DFT results

formula	symmetry	case	method	remark	result
Na₂MnSnO₄	#10	NM calculation	DFT-r2SCAN	-	density of states within about 0.4 eV of the Fermi level 0.669 states/eV per atom; energy relative to the ferromagnetic start 2603 meV per Mn atom
In₂SSe₂	#71	-	SCAN	doubtful: it includes the strain energy of another functional's geometry	formation energy -0.55 eV per atom
K₂PdF₃Cl	#38	-	DFT-r2SCAN	without LO-TO splitting	highest zone-center phonon 516 cm⁻¹
Zr₂CuGa₃	#166	-	DFT-PBEsol	-	calculated band gap 0.00 eV
Sr3Ga2Cu2O5Se2	I4/mmm	-	DFT-r2SCAN	-	volume 15.0 Å³ per atom
ordered Hg₀.₂₅Zn₀.₇₅S₀.₇₅Te₀.₂₅	#156	-	Stillinger-Weber (force field)	without LO-TO splitting	highest zone-center phonon 443 cm⁻¹
Ni₇Zn₃	#12	ferromagnetic order	DFT-HSE06	-	calculated band gap 0.00 eV
ordered W₀.₅Mo₀.₅VSe₄	#8	-1.6% (100) biaxial strain	r2SCAN+D3(BJ)	-	longest distance from V to its first shell of neighbours 2.481 Å; strain normal to the (100) plane 0.983 %
C₁₄H₁₂F₁₂I₂N₂	#2	-	DFT (LDA)	doubtful	hole mass (harmonic mean over directions) 3.304 m_e
In₂AlP₃	#139	-	DFT-r2SCAN	-	density 5.015 g/cm³; mean distance to the nearest neighbour 2.609 Å; lattice constant a 3.793 Å; lattice constant c 16.09 Å; mean distance from the P site to its 6 nearest neighbours 2.684 Å
Ru₂NiCuAl₂	#99	P = 10 GPa	DFT-r2SCAN	-	volume 12.0 Å³ per atom
Sc₃Co₂Al₄	#174	alternating spin-up and spin-down (0001) planes	TPSS	-	density of states within about 0.2 eV of the Fermi level 0.556 states/eV per atom; spin polarisation near the Fermi level -5.55 %; largest spin moment on one atom 0.626 μB